monoclinic Pt2 S6 Se1 Ta2 Te1 in Cm by DFT-HSE06 (remark: doubtful: it includes the strain energy of another functional's geometry) → ΔH_f -0.6 eV/atom
hexagonal Bi2 P2 Sc1 Ti3 in P-6m2, 28% unlike-species pairs, P3m1 ordering by DFT-r2SCAN (remark: doubtful: a label or description may not fit the structure that was computed) → ΔH_f -0.9 eV/atom
hexagonal Al1 Ga1 Pt2 Zr2 in P-6m2 by DFT (LDA) → DOS within ~0.2 eV of E_F 0.603 states/eV per atom
monoclinic C14H12F4I2N2 in P21/c by r2SCAN+D3(BJ) → calculated E_g (direct) 3.515 eV
monoclinic C5 Ge7 Pb4 in Pm, P = 10 GPa by DFT-HSE06 → DOS within ~0.4 eV of E_F 0.184 states/eV per atom
orthorhombic Co3 Cu6 Ti1 Zr2 in Fmmm, under biaxial strain of -1.6% in the (001) plane by DFT-HSE06 → DOS within ~0.4 eV of E_F 0.257 states/eV per atom, elastic strain energy 3.924 meV per atom, mean in-plane stress (negative in compression) -2.674 GPa
hexagonal Co6 Ge6 Hf1 in P6/mmm by DFT-HSE06 → calculated E_gap 0.0 eV
triclinic In3 Sb2 Sc3 Se4 in P-1 by TM (remark: doubtful: it includes the strain energy of another functional's geometry) → ΔH_f -0.9 eV/atom
Co2Pt2Cu3 in R3m by GAM (remark: doubtful: it includes the strain energy of another functional's geometry) → ΔH_f 0.1 eV/atom
ScB12 in Fm-3m by SCAN+rVV10 → DOS within ~0.4 eV of E_F 0.077 states/eV per atom
monoclinic F4 H1 Li5 in C2/m by DFT-HSE06 → calculated E_gap 7.9 eV
Ta2Se3 in P21/m, +1% uniaxial strain along [100] by DFT-PBEsol → atomic volume 19 A^3/atom